Simulation summary

amorphous Ga-Zn oxide (Ga:Zn = 1:5), Zn atom (bonded to 4 O; 3.18 Å from the defect) at interstitial H (charge -1; as H on metal; nearest metals Zn at 1.6 Å, Ga at 2.6 Å, Zn at 2.7 Å, Zn at 3.0 Å and Ga at 3.0 Å)
functional: LAK on r²SCAN geometries
remark: such values missed their lab check; a learned potential made the glass; usually not the lowest form at this charge; includes a lasting rearrangement of the glass
⁶⁷Zn quadrupole coupling C_Q (eQV_zz/h): 14.4 MHz

amorphous indium gallium zinc oxide with an atomic ratio of In:Ga:Zn = 1:3:6, Zn atom (neighbours O at 1.89, 1.98, 2.01 and 2.48 Å; nearest metal Ga at 2.90 Å; 3.95 Å from the defect) at interstitial H (charge +1; as a hydroxyl; nearest metals Ga at 2.4 Å, Zn at 2.6 Å, Zn at 2.6 Å, Ga at 2.8 Å and Zn at 3.1 Å)
functional: r²SCAN
remark: such values missed their lab check; a learned potential made the glass
⁶⁷Zn quadrupole coupling C_Q (eQV_zz/h): 39.7 MHz
η (EFG): 0.61

amorphous gallium zinc oxide with an atomic Ga:Zn ratio of 1:2, Zn atom (bonded to 5 O; 3.12 Å from the defect) at an O vacancy holding two H (charge 0; as two H on metals; the missing O was bonded to 1 Ga and 3 Zn; nearest metals Zn at 2.0 Å, Ga at 2.2 Å, Zn at 2.3 Å, Zn at 2.3 Å and Ga at 3.3 Å)
functional: HSE06 on r²SCAN geometries
remark: such values missed their lab check; a learned potential made the glass
⁶⁷Zn quadrupole coupling C_Q (eQV_zz/h): 12.0 MHz

amorphous indium zinc oxide with an atomic In:Zn ratio of 1:2, Zn atom (bonded to 4 O and 1 H; to 4 O without the defect; 1.96 Å from the defect) at interstitial H (charge -1; as H on metal; nearest metals Zn at 1.7 Å, Zn at 2.0 Å, In at 2.0 Å, In at 2.8 Å and Zn at 3.3 Å)
functional: HSE06 on r²SCAN geometries
remark: such values missed their lab check; a learned potential made the glass; it may ionize in a larger cell; usually not the lowest form at this charge
⁶⁷Zn quadrupole coupling C_Q (eQV_zz/h): -19.2 MHz

amorphous indium zinc oxide with an atomic In:Zn ratio of 1:5, Zn atom (bonded to 3 O and 1 H; to 4 O without the defect; 1.69 Å from the defect) at an O vacancy holding two H (charge 0; as two H on metals; the missing O was bonded to 4 Zn; nearest metals Zn at 1.7 Å, Zn at 2.0 Å, Zn at 2.1 Å, Zn at 2.6 Å and In at 3.1 Å)
functional: r²SCAN
remark: such values missed their lab check; a learned potential made the glass; the sign means little, as η is near 1
⁶⁷Zn quadrupole coupling C_Q (eQV_zz/h): 28.1 MHz
η (EFG): 0.91

amorphous indium gallium zinc oxide with an atomic ratio of In:Ga:Zn = 2:1:3, Zn atom (bonded to 4 O at 1.99 to 2.06 Å), quenched structure 5, no defects
functional: r²SCAN
remark: such values missed their lab check; a learned potential made the glass
⁶⁷Zn quadrupole coupling C_Q (eQV_zz/h): 5.2 MHz
η (EFG): 0.70